Task: estimate the DFT-HSE06 result for Se_B in BPt3 (P6322) (1/6 substitution).
Answer: density of states within about 0.4 eV of the Fermi level 0.340 states/eV per atom

Q: What does DFT-PBEsol give for AgPdSr2 (P21/m)?
A: The density of states within about 0.2 eV of the Fermi level is 0.498 states/eV per atom, the shear modulus (Hill average) is 19.06 GPa, the Young's modulus (Hill average) is 48.92 GPa, the Poisson's ratio (Hill average) is 0.283, the longitudinal speed of sound in a polycrystal is 3.307 km/s and the transverse speed of sound in a polycrystal is 1.819 km/s.

Q: What does SCAN give for neutral Vac_Ag in AgAu3 (P63/mmc) (24 atoms per supercell) (remark: doubtful)?
A: The density of states within about 0.4 eV of the Fermi level is 0.244 states/eV per atom.

Q: What does HSE06+D3(BJ) give for Mo2ReSSe5 (Cm)?
A: The computed band gap is 0.00 eV.

Task: estimate the DFT-r2SCAN result for NbAu4Ag (P4/mmm).
Answer: density of states within about 0.2 eV of the Fermi level 0.467 states/eV per atom

Q: What does r2SCAN+D3(BJ) give for neutral Rh_Ag in Ag2Mg6Rh (P-3m1) (pure-element reservoirs, 36-atom supercell) (remark: doubtful: it includes the strain energy of another functional's geometry)?
A: The formation energy is -0.77 eV.

Q: What does DFT-r2SCAN give for Sn2V(101) surface (I4/mcm) (4.1 Å thick layer)?
A: The work function is 4.28 eV.

Q: What does DFT-PBEsol give for P3Sc4Se (Pm-3m)?
A: The bulk modulus is 103 GPa.

Task: estimate the HSE06@PBE result for an atomically thin sheet of ordered In0.5Ga0.5Se (P3m1) (1 ML) (remark: doubtful).
Answer: electron affinity 3.92 eV

Task: estimate the r2SCAN+SOC result for Ta4Nb4AsP7 (Cm).
Answer: density of states within about 0.4 eV of the Fermi level 0.184 states/eV per atom

Task: estimate the r2SCAN+SOC result for neutral Sb_Cu in CuNi8SbSn2 (Cm) (48 atoms per supercell).
Answer: density of states within about 0.4 eV of the Fermi level 0.700 states/eV per atom

Q: What does r2SCAN+D3(BJ)+SOC give for MoRh2Al (P4/mmm)?
A: The density of states within about 0.2 eV of the Fermi level is 0.328 states/eV per atom and the mean Fermi velocity is 5.877 10⁵ m/s.

Q: What does DFT-HSE06 give for Ga_Ge in Ag2GeSe4Zn (I-4) (1/5 substitution)?
A: The computed widest gap near the Fermi level is 1.220 eV and the computed gap between filled and empty levels is 0.000 eV.

Q: What does DFT-r2SCAN give for a neutral Ti vacancy (site 1 of 2) in Ti3CrPt12 (P4/mmm) (32-atom cell)?
A: The mean outward shift of the defect site's first shell of neighbours is -0.012 Å and the largest shift of a host atom is 0.177 Å.

Q: What does r2SCAN+rVV10 give for CoNa3O2 (P42/mnm) (remark: doubtful: it includes the strain energy of another functional's geometry)?
A: The formation energy is -1.26 eV per atom.

Task: estimate the PET-OMAD-S (machine-learned potential) result for Be2Mg4S3Se2Te (Cm).
Answer: formation energy -0.99 eV per atom